First-principles data

* Ni6Cu3GaSi2 [No. 164]: r²SCAN K_0 203 GPa
* MgHgGa3As3Se2 [Cm]: r2SCAN+rVV10 magnetic moment per atom 0.00 Bohr magnetons per atom
* FeTi2VO6 [No. 1]: r2SCAN+U largest atom-resolved magnetic moment 3.38 Bohr magnetons, J_s 0.00 T, E(lowest non-FM order) − E(FM) -60 meV per magnetic atom
* Al2VTe4 [No. 166]: r2SCAN+rVV10 V/N 29.7 Å³ per atom
* Sr2Ca3F10 [R-3m]: r²SCAN volumetric mass density 3.58 g/cm³, E_compound − E_competing phases 52 meV per atom, energy of cohesion 5.42 eV atom⁻¹
* HgZnGe2P4 [No. 121]: the study of doping limits (r2SCAN, against HSE06's band edges) p-type pinning level E_pin − E_VBM 0.16 eV, E_CBM − E_pin for n-type doping -0.39 eV
* Tb2Ni2Zn [No. 71]: r²SCAN V/N 18.1 Å³ per atom
* OsIr2 [No. 71], (051) face: r²SCAN surface energy γ 3.01 J m⁻²
* TiTa5C2N [No. 8]: r²SCAN shear modulus G 143 GPa, Young modulus 364 GPa
* LiRhAl2 [No. 67], (110) face: r²SCAN surface energy γ 1.20 J m⁻²
* Ni2Ir3Ga3 [P4/mmm]: r²SCAN K_0 229 GPa
* La2Zn4ThO4S5 [No. 115]: r²SCAN volumetric mass density 5.55 g/cm³, energy of cohesion 5.18 eV atom⁻¹
* zinc antimony nitride (Zn2SbN3) [No. 44], (100) face: r2SCAN+rVV10 ionization potential (IP) 5.33 eV
* TiO2(HF)·H2O [No. 2]: HSE06 theoretical band gap 4.69 eV
* Fe4CoSn4 [I4/m]: r²SCAN largest atom-resolved magnetic moment 2.68 Bohr magnetons, J_s 0.00 T, spin polarization ratio at the Fermi energy (absolute value) 0.00 %, E(lowest non-FM order) − E(FM) -20.2 meV per magnetic atom
* MgSb2 [No. 71], (011) face: r2SCAN+rVV10 vacuum work function 4.61 eV
* CdSc4Hf(AsO4)6 [No. 5], (12-1) face: r²SCAN surface energy γ 1.16 J m⁻²
* Bi2NiPd4Te4 [No. 156]: r²SCAN shear modulus G 22 GPa, Young modulus 59 GPa
* WCo3Ni2 [No. 189]: r²SCAN V/N 11.4 Å³ per atom
* TlBa6Bi5Cl30 [No. 2]: HSEsol magnetic moment per atom 0.00 Bohr magnetons per atom
* TaSeS [No. 62]: r2SCAN+rVV10 magnetic moment per atom 0.00 Bohr magnetons per atom
* SrSc2Sn2Se [No. 59], (001) face: r2SCAN+rVV10 surface energy γ 0.52 J m⁻²
* NaZrPd6 [No. 139]: r²SCAN volumetric mass density 9.85 g/cm³, energy of cohesion 4.37 eV atom⁻¹, DOS at the Fermi level 0.829 per eV per atom
* YZrRe4 [No. 186], (10-12) face: r²SCAN surface energy γ 2.69 J m⁻²
* Ba3SiO [R-3c]: r2SCAN+rVV10 K_0 44 GPa
* HfZr3C4 [No. 221]: PBEsol K_0 240 GPa
* ReCo8 [I4/mmm]: r²SCAN volumetric mass density 10.73 g/cm³, E_compound − E_competing phases 146 meV per atom, energy of cohesion 4.90 eV atom⁻¹, DOS at the Fermi level 0.80 per eV per atom
* CuAl2PN4 [No. 121], (101) face: r²SCAN surface energy γ 2.31 J m⁻²
* chromium disilicide (CrSi2) [No. 139], (110) face, spin polarization neglected: r²SCAN vacuum work function 4.16 eV; vs experiment: CrSi2 (P6222): work function 3.7 eV
* Cu15O16 [P-1]: r2SCAN+U+rVV10 theoretical band gap 0.00 eV
* Ac2AsP [No. 194]: r2SCAN+rVV10 K_0 66 GPa
* CuTaO3 [No. 12], (201) face: r2SCAN+U+rVV10 surface energy γ 1.09 J m⁻²